| Crystal | Space group | System | Theory | Distance from the Y atom to its nearest neighbour, O (charge +2) [Å] | Displacement of the Y atom from the lattice site (charge +2) [Å] | Distance from the Y atom to its nearest neighbour, O (charge +1) [Å] | Displacement of the Y atom from the lattice site (charge +1) [Å] |
|---|---|---|---|---|---|---|---|
| anatase TiO2 | I41/amd | Y on Ti's site | HSE06 | 2.08 | 0.10 | 2.13 | 0.13 |